Computed values

Crystal & Symmetry & System & Functional & Remark & Result \\
\hline
Pt2Se3Te & Pm & neutral Pt vacancy (next to 4 Se and 2 Te), 24-atom cell & LDA & doubtful: the cell, or its vacuum, may be too small for this result & near-Fermi-level density of states (DOS, window half-width ≈ 0.4 eV) 0.369 states/eV per atom \\
Zr5Te6 & P-3m1 & K substituting for Zr (site 1 of 4), 1 in 15 & HSE12s & - & near-Fermi-level density of states (DOS, window half-width ≈ 0.4 eV) 0.528 states/eV per atom \\
Ba$_{7}$BiSb$_{2}$O$_{2}$ & #139 & V$_{\mathrm{Sb}}^{0}$, periodic cell with 24 atoms & GGA-PBEsol & doubtful & near-Fermi-level density of states (DOS, window half-width ≈ 0.4 eV) 0.620 states/eV per atom \\
HfNiGe$_{2}$ & #129 & Ge$_{\mathrm{i}}^{0}$, periodic cell with 32 atoms & r2SCAN+rVV10 & - & near-Fermi-level density of states (DOS, window half-width ≈ 0.4 eV) 0.541 states/eV per atom \\
Ag12In2Sn & I4/m & - & r²SCAN & - & near-Fermi-level density of states (DOS, window half-width ≈ 0.4 eV) 0.257 states/eV per atom; ΔE$_{mix}$ vs. I4/m Ag$_{4}$In and I4/m Ag$_{4}$Sn -0.897 meV/atom \\
V$_{2}$WNi & #123 & - & GGA-PBEsol & - & near-Fermi-level density of states (DOS, window half-width ≈ 0.4 eV) 1.181 states/eV per atom \\
LaSc$_{3}$Zn$_{4}$ & #123 & La$_{\mathrm{i}}^{0}$, periodic cell with 32 atoms & MS-PBEl & - & near-Fermi-level density of states (DOS, window half-width ≈ 0.4 eV) 0.809 states/eV per atom \\
CaScZn4 & F-43m & Hf substituting for Sc, 1 in 4 & rMS-RPBEl & - & near-Fermi-level density of states (DOS, window half-width ≈ 0.4 eV) 0.560 states/eV per atom \\
VW$_{3}$Ir$_{4}$ & #44 & - & GGA-PBEsol & - & near-Fermi-level density of states (DOS, window half-width ≈ 0.4 eV) 0.736 states/eV per atom \\
PdCoNiSn$_{4}$ & #1 & - & GGA-PBEsol & - & near-Fermi-level density of states (DOS, window half-width ≈ 0.4 eV) 0.530 states/eV per atom; ΔE$_{mix}$ vs. C2/m PdNi$_{2}$Sn$_{4}$ and C2/m PdCo$_{2}$Sn$_{4}$ -0.699 meV/atom \\
HfPdTe4 & P-3m1 & I substituting for Te (next to 3 Pd), 1 in 16 & LDA & - & near-Fermi-level density of states (DOS, window half-width ≈ 0.4 eV) 0.496 states/eV per atom \\
Li$_{4}$Pt$_{3}$Si & #155 & Sb$_{\mathrm{Si}}$, 1 of 4 replaced & vdW-DF-C09 & - & near-Fermi-level density of states (DOS, window half-width ≈ 0.4 eV) 0.265 states/eV per atom \\
CaIrSn & #157 & V$_{\mathrm{Ir}}^{0}$ (next to 6 Ca and 3 Sn), periodic cell with 27 atoms & HSE & - & near-Fermi-level density of states (DOS, window half-width ≈ 0.4 eV) 0.364 states/eV per atom \\
Sc10Ge4N3 & I4/mmm & F substituting for N (site 1 of 2), 1 in 6 & HSE & - & near-Fermi-level density of states (DOS, window half-width ≈ 0.4 eV) 0.555 states/eV per atom \\
Pt7ZnSi2 & I4/mmm & Ag substituting for Pt (11-fold site), 1 in 21 & r²SCAN & - & near-Fermi-level density of states (DOS, window half-width ≈ 0.4 eV) 0.354 states/eV per atom \\
W3O8 & P2/c & Nb substituting for W (site 1 of 2), 1 in 12 & GGA-PBEsol & - & near-Fermi-level density of states (DOS, window half-width ≈ 0.4 eV) 0.409 states/eV per atom \\
Ta$_{12}$MoW$_{5}$ & #8 & intermediate pair & OFR2 & - & near-Fermi-level density of states (DOS, window half-width ≈ 0.4 eV) 0.956 states/eV per atom \\
CaNi3Si2 & P6/mmm & - & rMS-RPBEl & - & near-Fermi-level density of states (DOS, window half-width ≈ 0.4 eV) 0.538 states/eV per atom \\
W$_{2}$Mo$_{2}$P$_{5}$As$_{3}$ & #8 & V$_{\mathrm{As}}^{0}$ (next to 2 Mo, 1 P and 1 W), periodic cell with 36 atoms & GGA-PBEsol & - & near-Fermi-level density of states (DOS, window half-width ≈ 0.4 eV) 0.360 states/eV per atom \\
Cr2Ir & Fd-3m & - & r2SCAN-L & - & near-Fermi-level density of states (DOS, window half-width ≈ 0.4 eV) 0.811 states/eV per atom \\
Ti$_{2}$Mo$_{2}$N$_{3}$ & #139 & V$_{\mathrm{N}}^{0}$ (next to 2 Mo and 4 Ti), periodic cell with 35 atoms & HSE & - & near-Fermi-level density of states (DOS, window half-width ≈ 0.4 eV) 0.312 states/eV per atom \\
Ca$_{2}$Pt$_{3}$ZnSi$_{4}$ & #21 & Sb$_{\mathrm{Si}}$ (site 1 of 3), 1 of 12 replaced & HSE & - & near-Fermi-level density of states (DOS, window half-width ≈ 0.4 eV) 0.317 states/eV per atom \\
Ba2IrO4 & I4/mmm & Cd substituting for Ir, 1 in 5 & HSEsol & - & near-Fermi-level density of states (DOS, window half-width ≈ 0.4 eV) 0.275 states/eV per atom \\
Pd2Si & P31m & W substituting for Pd (4-fold site), 1 in 18 & TM & - & near-Fermi-level density of states (DOS, window half-width ≈ 0.4 eV) 0.349 states/eV per atom \\